DFT results

Q: What does DFT-HSE06 give for wurtzite magnesium telluride (P63mc) (-4.5% uniaxial strain along [11-20], other dimensions held)?
A: The mean nearest-neighbour distance is 2.749 Å, the d_min(Te–first shell) is 2.749 Å and the maximum distance from Te to its first-shell neighbors is 2.766 Å.

Task: estimate the DFT-PBEsol result for Cs2NaMnH6 (P-3m1) (spins 120° spiral).
Answer: mean nearest-neighbour distance 2.003 Å

Q: What does DFT-r2SCAN give for Na2LiCa6N3Te3 (C2/m) (on the lattice of Na2LiCa6N3Se3)?
A: The mean nearest-neighbour distance is 2.442 Å and the average first-shell bond length around the Te site is 3.270 Å.

Task: estimate the DFT-r2SCAN result for Ba3Nb2SnO9 (P-3m1) (+2% biaxial strain in the (10-10) plane, other dimensions held).
Answer: mean nearest-neighbour distance 2.246 Å, d_min(Sn–first shell) 2.088 Å and maximum distance from Sn to its first-shell neighbors 2.107 Å

Q: What does r2SCAN+D3(BJ) give for ordered Ti0.5Zr0.5S1.75Se0.25 (P3m1) (on the lattice of Hf2Zr2S7Se)?
A: The mean nearest-neighbour distance is 2.530 Å and the mean distance d_avg of the 6 nearest atoms from the Ti site is 2.482 Å.

Task: estimate the DFT-r2SCAN result for Ta2TiSiC4 (P3m1) (+2% biaxial strain in the (10-10) plane, other dimensions held).
Answer: mean nearest-neighbour distance 2.019 Å, d_min(Si–first shell) 1.932 Å and maximum distance from Si to its first-shell neighbors 2.016 Å

Task: estimate the DFT-r2SCAN result for HfWO5 (Pm) (+2% biaxial strain in the (001) plane, other dimensions held).
Answer: mean nearest-neighbour distance 1.903 Å, d_min(Hf–first shell) 1.960 Å and maximum distance from Hf to its first-shell neighbors 2.237 Å

Task: estimate the DFT-r2SCAN result for CoNi3Si4 (R3) (+3% biaxial strain in the (11-20) plane, other dimensions held).
Answer: mean nearest-neighbour distance 2.362 Å, d_min(Co–first shell) 2.344 Å and maximum distance from Co to its first-shell neighbors 2.470 Å